At the UppASD on a fit to orders in HSE06 level, RhF₂ (space group #14) shows a Néel temperature used in the spin-dynamics simulation of 35 K.

At the UppASD on a fit to orders in HSE06 level, CoF₃ (space group #62) shows a Néel temperature used in the spin-dynamics simulation of 529 K, a maximum magnon frequency ν_max (T = 300 K) of 13.1 THz and a linewidth of the highest spin-wave mode at T = 300 K of 1.6 THz.

According to UppASD on a fit to orders in HSE06, SrOs2O6 (space group P-31m) has a Néel temperature used in the spin-dynamics simulation of 466 K, a maximum magnon frequency ν_max (T = 300 K) of 27.9 THz and a linewidth of the highest spin-wave mode at T = 300 K of 3.1 THz.

According to UppASD on a fit to orders in HSE06, CuNiO₂ (space group #63) has a Néel temperature used in the spin-dynamics simulation of 479 K, a maximum magnon frequency ν_max (T = 300 K) of 43.3 THz and a linewidth of the highest spin-wave mode at T = 300 K of 5.1 THz.